DFT results

crystal	symmetry	method	ΔHf [eV atom⁻¹]
Ga1 In6 N7	R3m	SevenNet-0 (machine-learned potential)	0.00